First-principles data

[r²SCAN+U] Cr4O(PO4)2 in P21/c, monoclinic: D_calc = 3.96 g/cc, decomposition energy ΔEd (compound minus competing phases) = 138 meV per atom
[r2SCAN] Ag2HgSnTe2S2 in C2: D_calc = 6.15 g/cc, decomposition energy ΔEd (compound minus competing phases) = 41 meV per atom, atomisation energy per atom = 2.71 eV per atom
[r2SCAN] FeIr in Pm-3m, cubic: D_calc = 15.43 g/cc, decomposition energy ΔEd (compound minus competing phases) = -58 meV per atom, atomisation energy per atom = 6.08 eV per atom, DOS at the Fermi level = 0.24 per eV per atom
[r2SCAN] FeZn2 in Cmcm, orthorhombic: D_calc = 7.90 g/cc, decomposition energy ΔEd (compound minus competing phases) = 6 meV per atom, atomisation energy per atom = 2.55 eV per atom, DOS at the Fermi level = 0.31 per eV per atom